Simulation summary

[GGA-PBEsol] chalcopyrite ZnSiAs2 (I-42d), (110) surface, 7.9 Å film: electron affinity (EA) = 4.56 eV
[GGA-PBEsol] PbBr2, sheet: electron affinity (EA) = 4.15 eV
[GGA-PBEsol] rhombohedral ordered CdS0.4Se0.2Te0.4 (11-20) surface (No. 160), 6.5 Å film: electron affinity (EA) = 4.02 eV
[GGA-PBE] monoclinic ordered Hf0.5Ti0.5O2 (001) surface (No. 12), 7.2 Å film: electron affinity (EA) = 4.07 eV